Calculations on thermal Ir ALD on Ir(111) with (EtCp)Ir(CHD) as the precursor and H<sub>2</sub>O<sub>2</sub> as the co-reactant (doses: 10 Pa for 2 s then 100 Pa for 10 s, with 5 s purges, chd: 1,3-cyclohexadiene) with a mean-field microkinetic model on rev-vdW-DF2 (worse than guessing on published processes) (remark: this model missed its lab check; the model has no sink for the precursor's carbon, so any that stays limits growth; no growth of Ir, with solid C favoured; that may be false, as this functional puts deposition too far uphill) yield a net areal density of Ir atoms added per cycle at 100 °C of 0.00 atoms/nm².
Calculations on thermally activated ALD of IrSi using IrCl(CO)<sub>3</sub>/SiH<sub>2</sub>Cl<sub>2</sub> cycles on IrSi(011) terminated by silicon (cell edges b < a < c) (doses: 10 Pa for 2 s then 100 Pa for 10 s, with 5 s purges) with a mean-field microkinetic model on optB88-vdW//rev-vdW-DF2 (worse than guessing on published processes) (remark: this model missed its lab check; growth from the precursor alone may be false; the model has no sink for the precursor's carbon, so any that stays limits growth; some by-products' volatility is assumed; saturation is unsure, as dense layers rebuild the surface; no growth of IrSi, with solid C favoured; that may be false, as this functional puts deposition too far uphill) yield a net areal density of Ir atoms added per cycle at 100 °C of 0.00 atoms/nm² and a net areal density of Si atoms added per cycle at 100 °C of 0.00 atoms/nm².